First-principles data

* trigonal H2NiO2 in P-3m1, 2D sheet, 1 layer: r2SCAN+rVV10 harmonic average of the effective mass of holes over crystal directions 1.158 mₑ, maximum local spin moment 1.687 μ_B
* monoclinic Al5InP2As3Sb in Cm: r2SCAN (remark: doubtful) harmonic average of the effective mass of holes over crystal directions 0.266 mₑ
* Sc4InN5 in I4/m: AM05 harmonic average of the effective mass of holes over crystal directions 0.439 mₑ
* orthorhombic AuAlSe2 in Pmn21: PBE+D3(BJ) harmonic average of the effective mass of holes over crystal directions 0.258 mₑ